Computed values

Task: estimate the rev-vdW-DF2 result for cyclo[CCH(O)CH2CH2CCHCHCH] adsorbed on Rh(100).
Answer: closest O(ads)–Rh(surf) contact 2.10 angstrom, closest C(ads)–Rh(surf) contact 1.98 angstrom, intra-adsorbate O–C bond length 1.44 angstrom and maximum C–C bond distance in the adsorbate 1.55 angstrom